DFT results

When the recoil ejection of Cl from the surface of bare p(2×2) buckled-dimer (100) surface of silicon modified by adding 6.8 chlorine atoms per square nanometer (kick along the outward normal to the Cl atom, which has 1 Cl-Si bond to the surface and is outermost, 1.18 nm² cell at 0 K, one trajectory after a recoil of 5.109 eV) is calculated with r²SCAN molecular dynamics, the E<sub>⊥</sub>(Cl) at t = 10.13 fs is 4.11 eV, the E<sub>⊥</sub>(Cl) at t = 22.52 fs is 2.72 eV, the E<sub>⊥</sub>(Cl) at t = 38.03 fs is 1.59 eV, the E<sub>⊥</sub>(Cl) at t = 58.63 fs is 0.84 eV and the E<sub>⊥</sub>(Cl) at t = 82.47 fs is 0.54 eV.
When the recoil ejection of Cl from the surface of Cl/TiN(100) at a coverage of 11.2 atoms/nm² on the initially bare surface (kick along the outward normal to the Cl atom, which has 1 Cl-Ti bond to the surface and is outermost, 0.71 nm² cell at 0 K, one trajectory after a recoil of 3.312 eV) is calculated with r²SCAN molecular dynamics (remark: the fragment may still share charge with the slab where its flight was stopped), the E<sub>⊥</sub>(Cl) at t = 14.25 fs is 2.43 eV, the E<sub>⊥</sub>(Cl) at t = 27.6 fs is 1.57 eV, the E<sub>⊥</sub>(Cl) at t = 47.24 fs is 0.94 eV and the E<sub>⊥</sub>(Cl) at t = 72.51 fs is 0.67 eV.